Calculated properties

[one-shot HSE06 on r²SCAN+rVV10 orbitals and geometries] slab model of the antipolar orthorhombic Pbca ZrO2 (100) surface (free-standing, 6 cation layers), top and bottom surfaces each with 1 NH3 added per 27 Å², Miller indices of the 10.1 × 5.3 × 5.1 Å cell (remark: not checked against measurements; sensitive to the arrangement of H): IE shift vs. bare film (from bulk E_v, avg. of both faces) = -2.00 eV
[one-shot HSE06 on r²SCAN+rVV10 orbitals and geometries] freestanding (100)-oriented monoclinic HfO2 (P21/c) thin film with a thickness of 6 cation layers, NH3 adsorbed on both faces, 2 per 27 Å² on each (remark: not checked against measurements; sensitive to the arrangement of H): IE shift vs. bare film (from bulk E_v, avg. of both faces) = -3.49 eV
[one-shot HSE06 on r²SCAN+rVV10 orbitals and geometries] a free-standing (112) film of 6 cation layers cut from anatase (I41/amd) TiO2, with 3 H2O taken up on each face per 29 Å² cell (remark: not checked against measurements; some molecules are loosely bound and turn easily; sensitive to the arrangement of H): IE shift vs. bare film (from bulk E_v, avg. of both faces) = -1.11 eV
[one-shot HSE06 on r²SCAN+rVV10 orbitals and geometries] freestanding (-101)-oriented monoclinic Hf0.5Zr0.5O2 (P21/c) thin film with a thickness of 8 cation layers, alternately stacked Hf and Zr planes, NH replacing O at a coverage of 1 per 35 Å² cell on each face (remark: not checked against measurements; sensitive to the arrangement of H): IE shift vs. bare film (from bulk E_v, avg. of both faces) = -0.36 eV
[one-shot HSE06 on r²SCAN+rVV10 orbitals and geometries] (100) slab in vacuum with 6 cation layers cleaved from bulk θ-Al2O3 (space group C2/m), 2 HF adsorbed per side per 33 Å², (2×1) surface unit cell, indices of the 11.8 × 2.9 × 5.6 Å bulk cell (remark: not checked against measurements; sensitive to the arrangement of H): IE shift vs. bare film (from bulk E_v, avg. of both faces) = 0.06 eV
[one-shot HSE06 on r²SCAN+rVV10 orbitals and geometries] a free-standing (10-10) film of 6 cation layers cut from wurtzite (P63mc) ZnO, 2×1 cell, with 2 HCl taken up on each face per 34 Å² cell (remark: not checked against measurements; sensitive to the arrangement of H): IE shift vs. bare film (from bulk E_v, avg. of both faces) = 1.36 eV
[one-shot HSE06 on r²SCAN+rVV10 orbitals and geometries] a free-standing (110) film of 4 cation layers cut from rutile (P42/mnm) SnO2, 2×1 cell, with 1 NH3 taken up on each face per 43 Å² cell (remark: not checked against measurements; sensitive to the arrangement of H): IE shift vs. bare film (from bulk E_v, avg. of both faces) = -1.98 eV
[one-shot HSE06 on r²SCAN+rVV10 orbitals and geometries] (-201)-oriented freestanding β-Ga2O3 (C2/m) film 6 cation layers thick, 2 HF adsorbed per side per 45 Å², (2×1) surface unit cell, indices of the 12.2 × 3.0 × 5.8 Å bulk cell (remark: not checked against measurements; sensitive to the arrangement of H): IE shift vs. bare film (from bulk E_v, avg. of both faces) = -1.24 eV